Task: estimate the r2SCAN result for YIrCuGe$_{2}$ (I$\bar{4}$m2).
Answer: shear modulus 39.3 GPa, Young's modulus 107 GPa, Poisson ratio 0.36, density 9.41 g/cm³, hydrostatic bulk modulus 130 GPa and universal anisotropy index 1.2

Q: What does r2SCAN give for CaAlIO$_{6}$ (P$\bar{3}$1c)?
A: The hole mass (in the ab plane) is 9.8 m_e and the hole mass (along c) is 7.4 m_e.

Task: estimate the r2SCAN+U+rVV10 result for Rb$_{3}$Cu$_{2}$NiBr$_{8}$ (P2$_{1}$/m).
Answer: nearest neighbours (Cu–Br) 2.29 Å, nearest neighbours (Ni–Br) 2.52 Å and nearest neighbours (Rb–Br) 3.28 Å

Task: estimate the r2SCAN result for F12In3K2Rb (R-3m, #166).
Answer: mean electron effective mass 0.65 m_e

Q: What does r2SCAN give for CrFe$_{2}$Zn (Cmm2)?
A: The formation energy is 0.16 eV/atom.

Q: What does r2SCAN give for In$_{2}$GaF$_{5}$ (P4/mmm)?
A: The quadrupole coupling size (Ga) is 32.3 MHz and the highest NQR line (Ga) is 16.2 MHz.

Task: estimate the r2SCAN result for Ni2PdSi2 (C2/m).
Answer: colour CIELAB (L*) 77, colour CIELAB (a*) -1, colour CIELAB (b*) 7 and colour CIELAB (C*) 7

Task: estimate the r2SCAN result for Ca$_{2}$Pd$_{3}$AuAl$_{4}$ (P$\bar{4}$m2).
Answer: resistivity times mean free path along worst axis 20.9 ×10⁻¹⁶ Ω m²

Q: What does r2SCAN give for TiNi$_{6}$Zn$_{5}$ (P2/m)?
A: The permittivity at 633 nm (ε1) is -3.6 and the permittivity at 633 nm (ε2) is 27.

Q: What does r2SCAN give for Nb$_{3}$AlB$_{4}$ (Pmmm)?
A: The formation energy is -0.69 eV/atom.

Q: What does r2SCAN+rVV10 give for AgBeCl4 (I-4)?
A: The net magnetic moment is 0.00 μB/atom.

Task: estimate the r2SCAN result for MgIrIn (Pmmm).
Answer: quadrupole coupling size (In) 580 MHz and highest NQR line (In) 92.0 MHz

Q: What does r2SCAN+rVV10 shifted to the HSE06 gap give for Rb$_{6}$CaI$_{8}$ (R$\bar{3}$)?
A: The refractive index at 589 nm (across c) is 1.81 and the refractive index at 589 nm (along c) is 1.80.

Q: What does r2SCAN+rVV10 give for Cd[B(OH)$_{4}$]$_{2}$·2H$_{2}$O (P2/c)?
A: The electron density of states mass is 0.54 m_e, the effective density of conduction states at 300 K is 9.9e+18 per cm³, the distance to the next conduction band is 1.95 eV, the hole mass is 5.9 m_e, the hole density of states mass is 8.9 m_e and the effective density of valence states at 300 K is 6.6e+20 per cm³.

Q: What does r2SCAN give for Nb$_{6}$MoZn (I4/mmm)?
A: The absorption of a small sphere in water (400 to 700 nm) is 12 μm²/μm³ and the absorption of a small sphere in water (700 to 1350 nm) is 3.2 μm²/μm³.

Q: What does HSE06 give for BrS2SbSn (P2_1/m, #11)?
A: The calculated band gap is 1.69 eV.